Au₆AgCu₅ [Immm] was studied in DFT-r2SCAN (remark: metallic, and in good metals electrons carry most of the heat), where its K/μ equals 5.28, its longitudinal wave speed cL equals 3.58 km/s, its transverse speed of sound equals 1.39 km/s, its average speed of sound equals 1.58 km/s, its characteristic Debye temperature Θ equals 190 K and its glass limit of κ_lat equals 0.58 W/m-K.
IrUGe₂ [Immm] was studied in DFT-r2SCAN (remark: metallic, and in good metals electrons carry most of the heat), where its K/μ equals 2.27, its longitudinal wave speed cL equals 4.14 km/s, its transverse speed of sound equals 2.18 km/s, its average speed of sound equals 2.44 km/s, its characteristic Debye temperature Θ equals 271 K and its glass limit of κ_lat equals 0.66 W/m-K.
Al₉IrSr [P6₃/mmc] was studied in DFT-r2SCAN (remark: metallic, and in good metals electrons carry most of the heat), where its K/μ equals 2.37, its longitudinal wave speed cL equals 5.47 km/s, its transverse speed of sound equals 2.84 km/s, its average speed of sound equals 3.18 km/s, its characteristic Debye temperature Θ equals 357 K and its glass limit of κ_lat equals 0.88 W/m-K.
CaYNi4Si4 [P4/mmm] was studied in DFT-r2SCAN (remark: metallic, and in good metals electrons carry most of the heat), where its K/μ equals 1.80, its longitudinal wave speed cL equals 6.52 km/s, its transverse speed of sound equals 3.68 km/s, its average speed of sound equals 4.10 km/s, its characteristic Debye temperature Θ equals 495 K and its glass limit of κ_lat equals 1.3 W/m-K.
CaAsO₃ [P-1] was studied in DFT-r2SCAN, where its K/μ equals 1.91, its longitudinal wave speed cL equals 5.15 km/s, its transverse speed of sound equals 2.86 km/s, its average speed of sound equals 3.19 km/s, its characteristic Debye temperature Θ equals 389 K and its glass limit of κ_lat equals 1.0 W/m-K.
Within DFT-r2SCAN, Zn₂O₁₀Se₂ [P2₁/c] is found to have a K/μ of 2.01, a longitudinal wave speed cL of 3.14 km/s, a transverse speed of sound of 1.72 km/s, an average speed of sound of 1.91 km/s, a characteristic Debye temperature Θ of 233 K and a glass limit of κ_lat of 0.61 W/m-K.
Er2Os3Ga10 [P4/mbm] was studied in DFT-r2SCAN (remark: metallic, and in good metals electrons carry most of the heat), where its K/μ equals 1.64, its longitudinal wave speed cL equals 4.90 km/s, its transverse speed of sound equals 2.84 km/s, its average speed of sound equals 3.15 km/s, its characteristic Debye temperature Θ equals 369 K and its glass limit of κ_lat equals 0.91 W/m-K.
CaCr2O4 [Pnma] was studied in r²SCAN+U, where its K/μ equals 1.69, its longitudinal wave speed cL equals 8.49 km/s, its transverse speed of sound equals 4.88 km/s, its average speed of sound equals 5.42 km/s, its characteristic Debye temperature Θ equals 743 K and its glass limit of κ_lat equals 2.2 W/m-K.
Pd₄ScY₃ [Pmmm] was studied in DFT-r2SCAN (remark: metallic, and in good metals electrons carry most of the heat), where its K/μ equals 2.84, its longitudinal wave speed cL equals 4.46 km/s, its transverse speed of sound equals 2.18 km/s, its average speed of sound equals 2.45 km/s, its characteristic Debye temperature Θ equals 266 K and its glass limit of κ_lat equals 0.65 W/m-K.
PbBa₂B₆O₁₂ [R-3c] was studied in DFT-r2SCAN, where its K/μ equals 2.98, its longitudinal wave speed cL equals 4.12 km/s, its transverse speed of sound equals 1.99 km/s, its average speed of sound equals 2.23 km/s, its characteristic Debye temperature Θ equals 280 K and its glass limit of κ_lat equals 0.80 W/m-K.
Within DFT-r2SCAN, Sr2Pt6SiP [R-3m] (remark: metallic, and in good metals electrons carry most of the heat) is found to have a K/μ of 3.63, a longitudinal wave speed cL of 3.99 km/s, a transverse speed of sound of 1.79 km/s, an average speed of sound of 2.02 km/s, a characteristic Debye temperature Θ of 223 K and a glass limit of κ_lat of 0.58 W/m-K.
InPd₉Sb₂ [P4/mmm] was studied in DFT-r2SCAN (remark: metallic, and in good metals electrons carry most of the heat), where its K/μ equals 3.02, its longitudinal wave speed cL equals 4.54 km/s, its transverse speed of sound equals 2.18 km/s, its average speed of sound equals 2.45 km/s, its characteristic Debye temperature Θ equals 289 K and its glass limit of κ_lat equals 0.78 W/m-K.
Within DFT-r2SCAN, AuPdIrLa₂ [P4/nmm] (remark: metallic, and in good metals electrons carry most of the heat) is found to have a K/μ of 2.89, a longitudinal wave speed cL of 3.48 km/s, a transverse speed of sound of 1.70 km/s, an average speed of sound of 1.90 km/s, a characteristic Debye temperature Θ of 196 K and a glass limit of κ_lat of 0.46 W/m-K.
GaZn₆Ru₂ [C2/m] was studied in DFT-r2SCAN (remark: metallic, and in good metals electrons carry most of the heat), where its K/μ equals 2.75, its longitudinal wave speed cL equals 4.78 km/s, its transverse speed of sound equals 2.37 km/s, its average speed of sound equals 2.66 km/s, its characteristic Debye temperature Θ equals 330 K and its glass limit of κ_lat equals 0.92 W/m-K.
Within DFT-r2SCAN, In₉Mg₂Ca [P4/mmm] (remark: metallic, and in good metals electrons carry most of the heat) is found to have a K/μ of 3.49, a longitudinal wave speed cL of 3.12 km/s, a transverse speed of sound of 1.42 km/s, an average speed of sound of 1.60 km/s, a characteristic Debye temperature Θ of 164 K and a glass limit of κ_lat of 0.39 W/m-K.
Ga₃PdNi₂ [P4/mmm] was studied in DFT-r2SCAN (remark: metallic, and in good metals electrons carry most of the heat), where its K/μ equals 3.83, its longitudinal wave speed cL equals 4.96 km/s, its transverse speed of sound equals 2.18 km/s, its average speed of sound equals 2.47 km/s, its characteristic Debye temperature Θ equals 314 K and its glass limit of κ_lat equals 0.95 W/m-K.
Within DFT-r2SCAN, AlFe₈Y₃ [R3m] (remark: metallic, and in good metals electrons carry most of the heat) is found to have a K/μ of 1.99, a longitudinal wave speed cL of 4.99 km/s, a transverse speed of sound of 2.74 km/s, an average speed of sound of 3.05 km/s, a characteristic Debye temperature Θ of 361 K and a glass limit of κ_lat of 0.92 W/m-K.
Rh₇Fe [Fm-3m] was studied in DFT-r2SCAN (remark: metallic, and in good metals electrons carry most of the heat), where its K/μ equals 1.80, its longitudinal wave speed cL equals 6.24 km/s, its transverse speed of sound equals 3.53 km/s, its average speed of sound equals 3.92 km/s, its characteristic Debye temperature Θ equals 489 K and its glass limit of κ_lat equals 1.3 W/m-K.
CoSr₃N₃ [P6₃/m] was studied in DFT-r2SCAN, where its K/μ equals 1.69, its longitudinal wave speed cL equals 4.94 km/s, its transverse speed of sound equals 2.84 km/s, its average speed of sound equals 3.15 km/s, its characteristic Debye temperature Θ equals 353 K and its glass limit of κ_lat equals 0.83 W/m-K.
Within r²SCAN+rVV10, ScTlTe₂ [R-3m] is found to have a K/μ of 1.65, a longitudinal wave speed cL of 3.25 km/s, a transverse speed of sound of 1.88 km/s, an average speed of sound of 2.09 km/s, a characteristic Debye temperature Θ of 198 K and a glass limit of κ_lat of 0.39 W/m-K.
Ge3Sb2O9 [P63/m] was studied in r²SCAN+rVV10, where its K/μ equals 1.47, its longitudinal wave speed cL equals 4.16 km/s, its transverse speed of sound equals 2.49 km/s, its average speed of sound equals 2.75 km/s, its characteristic Debye temperature Θ equals 334 K and its glass limit of κ_lat equals 0.85 W/m-K.
Mo₃InLiK₂O₁₂ [P2₁] was studied in DFT-r2SCAN, where its K/μ equals 1.88, its longitudinal wave speed cL equals 4.34 km/s, its transverse speed of sound equals 2.42 km/s, its average speed of sound equals 2.70 km/s, its characteristic Debye temperature Θ equals 314 K and its glass limit of κ_lat equals 0.78 W/m-K.
potassium amide [P2₁/m] was studied in r²SCAN+rVV10, where its K/μ equals 1.78, its longitudinal wave speed cL equals 4.51 km/s, its transverse speed of sound equals 2.56 km/s, its average speed of sound equals 2.84 km/s, its characteristic Debye temperature Θ equals 363 K and its glass limit of κ_lat equals 0.98 W/m-K.
FeAs₂O₆ [C2/m] was studied in r²SCAN+U, where its K/μ equals 2.15, its longitudinal wave speed cL equals 6.94 km/s, its transverse speed of sound equals 3.72 km/s, its average speed of sound equals 4.15 km/s, its characteristic Debye temperature Θ equals 570 K and its glass limit of κ_lat equals 1.7 W/m-K.
Within DFT-r2SCAN, ZnCuBaSi₂ [I-4m2] (remark: metallic, and in good metals electrons carry most of the heat) is found to have a K/μ of 1.47, a longitudinal wave speed cL of 5.10 km/s, a transverse speed of sound of 3.05 km/s, an average speed of sound of 3.37 km/s, a characteristic Debye temperature Θ of 373 K and a glass limit of κ_lat of 0.86 W/m-K.
Within DFT-r2SCAN, SrAgGa6 [P4/mmm] (remark: metallic, and in good metals electrons carry most of the heat) is found to have a K/μ of 2.74, a longitudinal wave speed cL of 3.82 km/s, a transverse speed of sound of 1.89 km/s, an average speed of sound of 2.13 km/s, a characteristic Debye temperature Θ of 232 K and a glass limit of κ_lat of 0.57 W/m-K.
Cs₂B₆H₆ [Fm-3m] was studied in DFT-r2SCAN, where its K/μ equals 2.70, its longitudinal wave speed cL equals 2.85 km/s, its transverse speed of sound equals 1.42 km/s, its average speed of sound equals 1.59 km/s, its characteristic Debye temperature Θ equals 189 K and its glass limit of κ_lat equals 0.50 W/m-K.
Within DFT-r2SCAN, Zn₆HfY₅ [Immm] (remark: metallic, and in good metals electrons carry most of the heat) is found to have a K/μ of 1.79, a longitudinal wave speed cL of 4.42 km/s, a transverse speed of sound of 2.50 km/s, an average speed of sound of 2.78 km/s, a characteristic Debye temperature Θ of 297 K and a glass limit of κ_lat of 0.68 W/m-K.
Sr2NiIrIn4 [Amm2] was studied in DFT-r2SCAN (remark: metallic, and in good metals electrons carry most of the heat), where its K/μ equals 1.88, its longitudinal wave speed cL equals 3.53 km/s, its transverse speed of sound equals 1.97 km/s, its average speed of sound equals 2.19 km/s, its characteristic Debye temperature Θ equals 227 K and its glass limit of κ_lat equals 0.50 W/m-K.
Pt₃Ba₂O₈ [R-3m] was studied in DFT-r2SCAN, where its K/μ equals 3.59, its longitudinal wave speed cL equals 4.47 km/s, its transverse speed of sound equals 2.02 km/s, its average speed of sound equals 2.27 km/s, its characteristic Debye temperature Θ equals 271 K and its glass limit of κ_lat equals 0.76 W/m-K.
Within DFT-r2SCAN, CoY₂Sb [P2₁/m] (remark: metallic, and in good metals electrons carry most of the heat) is found to have a K/μ of 1.75, a longitudinal wave speed cL of 4.56 km/s, a transverse speed of sound of 2.59 km/s, an average speed of sound of 2.88 km/s, a characteristic Debye temperature Θ of 296 K and a glass limit of κ_lat of 0.65 W/m-K.
K2YbCdAs2 [P-4m2] was studied in r²SCAN+rVV10, where its K/μ equals 1.79, its longitudinal wave speed cL equals 3.28 km/s, its transverse speed of sound equals 1.86 km/s, its average speed of sound equals 2.06 km/s, its characteristic Debye temperature Θ equals 201 K and its glass limit of κ_lat equals 0.41 W/m-K.